Calculated properties

formula & space group & system & method & computed E$_{g}$ [eV] & experiment \\
\hline
H$_{4}$SnNCl$_{3}$ & No. 146 & keeping the H$_{4}$SnNBr$_{3}$ lattice & TPSSh & 4.0 & - \\
Co2B & I4/mcm & +1% uniaxial strain along [110], other dimensions held & SOGGA11 & 0.0 & unstrained Co2B (I4/mcm): band gap 0 eV (a metal, no gap) \\
HgI2 & C2/m & on the lattice of CdI2 & DFT-LDA & 1.0 & unstrained HgI2 (tetragonal (red), P42/nmc): band gap 2.1 eV (single crystal) \\
C$_{4}$H$_{5}$NO$_{4}$S & No. 2 & biaxially strained by +2% in the (100) plane, cell otherwise fixed & HSE06+D3(BJ) & 4.9 & - \\